Calculated properties

Task: estimate the MACE-MPA-0 (machine-learned potential) result for Sr2In2O5 [I-42m].
Answer: lowest optical phonon at the zone centre (negative if imaginary) 118.5 cm⁻¹